Compound & Space group & Case & Theory & Remark & Result \\
\hline
BaSi2 & P4332 & +1.2% biaxial strain in the (001) plane & SOGGA & - & lowest optical phonon frequency at Γ (imaginary shown as negative) 54.67 cm-1 \\
intermetallic La$_2$LuNi$_2$ & Cmmm, No. 65 & - & r2SCAN & - & electronic DOS in a window of about ±0.2 eV centered on the Fermi energy 0.740 states/eV per atom; direction-averaged ω$_p$ 3.129 eV; bulk resistivity × MFP, directional mean 18.70 10⁻¹⁶ Ω m² \\
Al$_2$B$_3$N$_4$P & Imm2, No. 44 & - & PBEsol & without LO-TO splitting & highest Γ-point phonon frequency 1006 cm-1 \\
intermetallic MgCu & Cmcm, No. 63 & - & PBEsol & - & electronic DOS in a window of about ±0.2 eV centered on the Fermi energy 0.337 states/eV per atom; average v$_F$ 9.371 10⁵ m/s; direction-averaged ω$_p$ 7.679 eV; bulk resistivity × MFP, directional mean 8.815 10⁻¹⁶ Ω m² \\
hafnium platinum silicide (HfPtSi) & P$\bar{6}$2m, No. 189 & - & PBEsol & without LO-TO splitting & highest Γ-point phonon frequency 382 cm-1 \\
Cu$_2$Sr$_2$GeSi & P4mm, No. 99 & - & PBEsol & - & volume 21.4 Å^3/atom \\
In$_2$SbBi & I$\bar{4}$2d, No. 122 & - & GAM & - & calculated bandgap 0.00 eV \\
PdAg2Br6 & P-31m & - & GW (G₀W₀@HSE06) & - & calculated smallest direct gap 1.210 eV \\
Ba2FeAuN & P4/mmm & - & PBEsol & - & B$_0$ 66 GPa \\
CaMgAgY & F-43m & - & PET-OMat-S (machine-learned potential) & - & lowest optical phonon frequency at Γ (imaginary shown as negative) 69.58 cm-1 \\
pyrochlore Ti$_2$Lu$_2$O$_7$ & - & -1% uniaxial strain along [001] & PBEsol & without LO-TO splitting & highest Γ-point phonon frequency 795 cm-1 \\
intermetallic Co$_6$ZnGaSn$_4$ & P6/mmm, No. 191 & - & r2SCAN & doubtful & G$_{Hill}$ 59.46 GPa; isotropic Young's modulus in the Voigt–Reuss–Hill (VRH) scheme 152.8 GPa; elastic stiffness constant C$_{11}$ 203.8 GPa; elastic stiffness constant C$_{12}$ 104.0 GPa; elastic stiffness constant C$_{13}$ 54.49 GPa; elastic stiffness constant C$_{33}$ 232.8 GPa \\
intermetallic TaCoCu$_4$ & F$\bar{4}$3m, No. 216 & on the lattice of TaIrCu4 & r2SCAN+rVV10 & - & spin polarisation of the electronic states near the Fermi level 1.20 %; maximum atom-resolved spin moment 1.650 Bohr magnetons \\
intermetallic Ir$_3$Ga & Cmmm, No. 65 & - & mBEEF & - & volume 13.6 Å^3/atom \\
CuAl3 & P-3m1 & - & r2SCAN & - & basal-plane resistivity due to electron-phonon scattering at 300 K 4.411 μΩ cm; e-ph resistivity at 300 K (I ∥ c) 4.015 μΩ cm; λ 0.342; electron mean free path (EMFP) at 300 K 18.90 nm \\
titanium niobium nitride (Ti$_2$Nb$_3$N$_5$) & P$\bar{6}$m2, No. 187 & - & mBEEF & - & total magnetic moment per atom 0.19 Bohr magnetons per atom \\
intermetallic Mg$_2$PtZn & P6$_3$/mmc, No. 194 & - & r2SCAN & - & volume 17.6 Å^3/atom \\
ordered Sc$_{0.4}$In$_{0.6}$N & Imm2, No. 44 & - & optB88-vdW & - & harmonic mean of the directional hole effective masses 0.714 mₑ \\
Ba2ZnWO6 & Fm-3m & +3.6% biaxial strain in the (110) plane & PBEsol & doubtful: two programs disagree under PBEsol & lowest optical phonon frequency at Γ (imaginary shown as negative) 47.16 cm-1 \\
intermetallic ZrTiAu & Imma, No. 74 & on the lattice of ZrTiIr & r2SCAN & - & ⟨d$_{NN}$⟩ 2.731 Å; average distance from the Au site to its 12 nearest neighbors 2.881 Å \\
zirconium ruthenium antimonide (ZrRu$_2$Sb) & P4/mmm, No. 123 & - & MS2 & - & calculated bandgap 0.00 eV \\
MoWAl4 & Cmmm & - & rev-vdW-DF2 & - & electronic DOS in a window of about ±0.2 eV centered on the Fermi energy 0.862 states/eV per atom \\
intermetallic MgTi$_5$ & P$\bar{6}$m2, No. 187 & at 15 GPa & r2SCAN & - & volume 15.9 Å^3/atom \\
intermetallic MnRu$_2$Bi & Fm$\bar{3}$m, No. 225 & - & HISS & - & volume 15.7 Å^3/atom \\
1T-TiTe$_2$ & - & +1% uniaxial strain along [1-100] & r2SCAN+D3(BJ) & without LO-TO splitting & highest Γ-point phonon frequency 272 cm-1 \\
Tl2NbIO6 & R3m & - & SevenNet-l3i5 (machine-learned potential) & - & volume 16.6 Å^3/atom \\
intermetallic WRu$_4$Al$_3$ & I4/mmm, No. 139 & - & r2SCAN+D3(BJ) & - & electronic DOS in a window of about ±0.2 eV centered on the Fermi energy 0.292 states/eV per atom \\
beryllium zinc oxide (Be$_3$ZnO$_4$) & I$\bar{4}$2m, No. 121 & - & HSE06 & - & calculated smallest direct gap 6.238 eV \\
Y$_2$CS & R3m, No. 160 & -1.5% biaxial strain in the (11-20) plane & r2SCAN & - & a 3.648 Å; unit cell dimension c 19.30 Å; density ρ 4.910 g cm⁻³; ⟨d$_{NN}$⟩ 2.562 Å; minimum first-shell distance around S 2.809 Å; distance from S to its farthest first-shell neighbor 2.853 Å \\
ZrWS4 & P2/m & - & r2SCAN+D3(BJ) & - & average distance from the W site to its 6 nearest neighbors 2.438 Å \\
HgSb2S4 & C2/m & - & HSE06+D3(BJ) & - & volume 23.6 Å^3/atom \\
LaAlSn2 & P-3m1 & - & r2SCAN & - & volume 28.5 Å^3/atom \\